First-principles data

C10H6CaN4O4 [I41/amd, No. 141] | r2SCAN+rVV10 and r2SCAN | centre of the most intense infrared absorption band: 1644 cm⁻¹ | infrared intensity IIR of the strongest IR-active phonon: 1898 km/mol | total IR intensity: 5835 km/mol | ωLO,max: 3193 cm⁻¹
Cs2Sr2(CO3)3 [I213, No. 199] | r2SCAN | centre of the most intense infrared absorption band: 1422 cm⁻¹ | infrared intensity IIR of the strongest IR-active phonon: 5793 km/mol | total IR intensity: 9563 km/mol | ωLO,max: 1496 cm⁻¹
Tl2Cu2SnS4 [Ibam, No. 72] | r2SCAN | centre of the most intense infrared absorption band: 341 cm⁻¹ | infrared intensity IIR of the strongest IR-active phonon: 453 km/mol | total IR intensity: 2685 km/mol | ωLO,max: 360 cm⁻¹
KNdTe2 [R-3m, No. 166] | r2SCAN+rVV10 and r2SCAN | centre of the most intense infrared absorption band: 113 cm⁻¹ | infrared intensity IIR of the strongest IR-active phonon: 454 km/mol | total IR intensity: 726 km/mol | ωLO,max: 168 cm⁻¹
InAlIrO6 [P-31c] | r2SCAN and HSE06 | centre of the most intense infrared absorption band: 534 cm⁻¹ | infrared intensity IIR of the strongest IR-active phonon: 4604 km/mol | total IR intensity: 9416 km/mol | ωLO,max: 746 cm⁻¹
BaCa6O(AsO4)4 [R-3m] | r2SCAN | centre of the most intense infrared absorption band: 809 cm⁻¹ | infrared intensity IIR of the strongest IR-active phonon: 2312 km/mol | total IR intensity: 15329 km/mol | ωLO,max: 920 cm⁻¹
NH4VO3 [Pbcm, No. 57] | r2SCAN+rVV10 and r2SCAN | centre of the most intense infrared absorption band: 696 cm⁻¹ | infrared intensity IIR of the strongest IR-active phonon: 1741 km/mol | total IR intensity: 9191 km/mol | ωLO,max: 3428 cm⁻¹
zinc disulfide [Pa-3, No. 205] | r2SCAN | centre of the most intense infrared absorption band: 159 cm⁻¹ | infrared intensity IIR of the strongest IR-active phonon: 614 km/mol | total IR intensity: 703 km/mol | ωLO,max: 266 cm⁻¹
AgAlGeSe4 [I-4, No. 82] | r2SCAN+rVV10 and r2SCAN | centre of the most intense infrared absorption band: 365 cm⁻¹ | infrared intensity IIR of the strongest IR-active phonon: 573 km/mol | total IR intensity: 1528 km/mol | ωLO,max: 383 cm⁻¹
RbCuCl3 [C2/c] | r2SCAN+rVV10 and HSE06 | centre of the most intense infrared absorption band: 240 cm⁻¹ | infrared intensity IIR of the strongest IR-active phonon: 82.4 km/mol | total IR intensity: 438 km/mol | ωLO,max: 307 cm⁻¹
MnScF7 [P21, No. 4] | r2SCAN+U and HSE06 | centre of the most intense infrared absorption band: 560 cm⁻¹ | infrared intensity IIR of the strongest IR-active phonon: 776 km/mol | total IR intensity: 4732 km/mol | ωLO,max: 768 cm⁻¹
GaSiS3 [P-31m, No. 162] | r2SCAN+rVV10 and r2SCAN | centre of the most intense infrared absorption band: 528 cm⁻¹ | infrared intensity IIR of the strongest IR-active phonon: 974 km/mol | total IR intensity: 2105 km/mol | ωLO,max: 560 cm⁻¹
α-PbO2-type germanium dioxide [Pbcn, No. 60] | r2SCAN | centre of the most intense infrared absorption band: 356 cm⁻¹ | infrared intensity IIR of the strongest IR-active phonon: 533 km/mol | total IR intensity: 2529 km/mol | ωLO,max: 807 cm⁻¹
Ba5Ti2N6 [P-1] | r2SCAN | centre of the most intense infrared absorption band: 594 cm⁻¹ | infrared intensity IIR of the strongest IR-active phonon: 3361 km/mol | total IR intensity: 17567 km/mol | ωLO,max: 765 cm⁻¹
BiSF [Pnma, No. 62] | r2SCAN+rVV10 and r2SCAN | centre of the most intense infrared absorption band: 68 cm⁻¹ | infrared intensity IIR of the strongest IR-active phonon: 881 km/mol | total IR intensity: 2113 km/mol | ωLO,max: 335 cm⁻¹
Ba2AgCuTe2F2 [P-4m2, No. 115] | r2SCAN | centre of the most intense infrared absorption band: 245 cm⁻¹ | infrared intensity IIR of the strongest IR-active phonon: 664 km/mol | total IR intensity: 1803 km/mol | ωLO,max: 319 cm⁻¹